Simulation summary

- short-circuited Cu(111)/wurtzite ZnO(0001)/Cu(111) capacitor, film: 8 cation layers, single domain, electrodes: FCC Cu strained to film, interfaces: abrupt, layer numbering: ascending in the direction of P: r2SCAN+rVV10 (remark: not checked against measurements) avg. cation Bader charge, cation plane no. 1 1.25 e, avg. cation Bader charge, cation plane no. 2 1.27 e, avg. cation Bader charge, cation plane no. 3 1.27 e, avg. cation Bader charge, cation plane no. 4 1.27 e, avg. cation Bader charge, cation plane no. 5 1.27 e, avg. cation Bader charge, cation plane no. 6 1.27 e
- zero-bias MIM junction of FE Hf0.5Zr0.5O2(001) (Pca2_1) with Mo(110) on both sides, film of 8 cation layers, cation-ordered alloy, lattice-matched bcc Mo, sharp interfaces and a single domain, cubic fluorite as the P = 0 reference, upward polarization, one extra O atom between bottom-counted cation planes 4 and 5, areal density (1/79) Å⁻², no net charge in the cell, plane numbering starting at the interface P points away from: r2SCAN+rVV10 (remark: not checked against measurements) avg. cation Bader charge, cation plane no. 1 2.44 e, avg. cation Bader charge, cation plane no. 2 2.67 e, avg. cation Bader charge, cation plane no. 3 2.67 e, avg. cation Bader charge, cation plane no. 4 2.67 e, avg. cation Bader charge, cation plane no. 5 2.67 e, avg. cation Bader charge, cation plane no. 6 2.67 e